Computed values

CdZnS2 (P-4m2), -4.5% uniaxial strain along [100]
functional: MACE-MPA-0 (machine-learned potential)
cell volume per atom: 22.6 Å^3/atom

GaAl$_3$N$_4$ (P3m1, trigonal), -0.5% (0001) biaxial strain
functional: PBEsol
remark: without LO-TO splitting
ω$_{max}$(Γ): 811 1/cm